Calculated properties

- PbSiO4 [P222_1]: r2SCAN meta-GGA formation enthalpy -1.8 eV/atom
- CdZnS2 [R3m], +4.5% shear, axes [0001] and [11-20]: r2SCAN meta-GGA (remark: without LO-TO splitting) ω_max(Γ) 337 cm-1
- orthorhombic germanium monosulfide [Pnma], +4.5% shear, axes [010] and [100]: HSE06 hybrid DFT computed bandgap 1.7 eV; vs expt.: unstrained GeS (orthorhombic, Pnma): band gap 1.8 eV
- CaYGe2 [Amm2]: DFT (PBEsol) lowest ω_opt(Γ) (< 0 if imaginary) 92.92 cm-1, electron-phonon coupling constant λ 0.386, mean free path of electrons at 300 K 5.341 nm
- B4 magnesium sulfide: DFT-LDA largest normal-mode wavenumber at the simulation cell's Brillouin-zone center 354.9 cm-1
- MgTaVO2F8 [Cm]: r2SCAN+D3(BJ) (remark: without LO-TO splitting) ω_max(Γ) 1126 cm-1
- SrMgAu2Zn2 [P-3m1]: DFT-LDA density of states N(E) averaged over approximately E_F ± 0.2 eV 0.404 states/eV per atom
- HfSn2S5Se [Cm], -3% [001] uniaxial strain: r2SCAN+D3(BJ) E(ε) − E(0) 2.269 meV/atom, uniaxial stress (tension positive) -1.111 GPa